DFT results

Ba<sub>3</sub>ThSe<sub>7</sub>(101) slab (Imm2) by r2SCAN+rVV10 (remark: may be polar) => surface energy γ 0.6 J/m²
Sc<sub>4</sub>IrIn<sub>3</sub>(104) slab (P4/mmm) by r2SCAN+rVV10 => surface energy γ 1.4 J/m²
LuYO<sub>2</sub>(O<sub>2</sub>) (P3m1) by BSE on r2SCAN => linear dichroism in O K-edge XAS 1.57 Mb, BSE core-exciton binding energy of the first O K-edge peak 0.9 eV
Sc5O2 (C2/c), (22-1) surface by r2SCAN => surface energy γ 1.2 J/m²